Calculations on Ruddlesden-Popper-type Sr3Ti2O7 with lead substituting for 1 of the strontium atoms in 2 formula units (stress-free, space group P1, the ideal Ruddlesden-Popper cell's axes a ≤ b, single domain at 0 K and fixed strain) with GGA-PBEsol (remark: the same calculation in r2SCAN+rVV10 missed its lab check; the cell is polar, so this may be a frozen ferroelectric's response) yield an isotropic average of the static dielectric tensor of 155, an εs along a of 261, a static relative permittivity along the b axis of 159 and a static relative permittivity along the c axis of 45.2.

Calculations on monoclinic (P21/c) Hf0.5Zr0.5O2 with Al on 12.5% of cation sites and F on 6.25% of anion sites (zero external stress, random alloy modelled by one Hf14Zr14Al4O60F4 SQS) with r²SCAN yield a one third of the trace of the static dielectric tensor at fixed strain of 18.0, a lowest principal static dielectric constant at constant strain of 15.2, an ε2^S (static, ε1^S ≤ ε2^S ≤ ε3^S, principal values) of 18.7 and a largest principal static dielectric constant at fixed strain of 20.3.

Calculations on polar orthorhombic (Pca21) ZrO2 with Ti on 25% of the cation sites (stress-free, one quasi-random Zr24Ti8O64 cell) with r²SCAN (remark: the polar phase is strongly distorted; the cell is held, and may deform if free) yield a one third of the trace of the static dielectric tensor at fixed strain of 37.6, an ε11^S (static, a = long axis) of 21.7, a constant-strain static dielectric constant, b-axis component of 44.4 and a static dielectric tensor component ε33 at fixed strain, with 3 along the polar axis c of 46.8.

Calculations on polar o-Hf0.5Zr0.5O2 with 6.25% of the cations replaced by Ti ((111) layer biaxially strained by -3%, one Hf15Zr15Ti2O64 quasirandom cell, no configurational averaging) with r2SCAN+rVV10 (remark: not checked against measurements) yield a one third of the trace of the static dielectric tensor at fixed strain of 23.0, a clamped out-of-plane dielectric constant of the film (static) of 25.2, a mean optical dielectric constant of 5.05, an ε11^S (static, a = long axis) of 19.9, a constant-strain static dielectric constant, b-axis component of 24.0 and a static dielectric tensor component ε33 at fixed strain, with 3 along the polar axis c of 25.0.